The etch step (*O)SiF3 + ClF3(g) → *OClF2 + SiF4(g) (ClF3 breaking the last Si-O back bond; once the site has reacted with 1 HF) on amorphous SiO2 slab carrying 4.1 F atoms per nm² of surface (at the silicon atom originally bound to fluorine at 1.56, 1.57 and 1.57 Å and to oxygen at 1.61 Å, with the 1.61 Å bond being cleaved, 1.45 nm² slab model) was studied in r2SCAN+rVV10 (remark: one patch of a glass that a learned potential made; one site of one small amorphous model; the surface is metastable, as it has a lower form), where its Si-F distance at the transition state (a bond that the reaction forms) equals 1.68 Å, its O-Cl distance at the transition state (a bond that the reaction forms) equals 2.03 Å, its scissile F–Cl bond length in the transition structure equals 2.30 angstrom and its scissile Si–O bond length in the transition structure equals 1.85 angstrom.

The etch step (*Si)3Si• + SF6(g) → (*Si)3SiF + SF5(g) (the dangling bond taking F from SF6) on Si(111) whose top-layer Si atoms each carry one F (1.15 nm^2 surface supercell) was studied in r2SCAN+rVV10, where its silicon-fluorine distance in the transition-state geometry, for the bond that forms equals 2.16 angstrom, its F-S separation at the saddle point (bond broken in the reaction) equals 1.80 angstrom and its lower bound on the imaginary-mode wavenumber of the transition state equals 515 cm-1.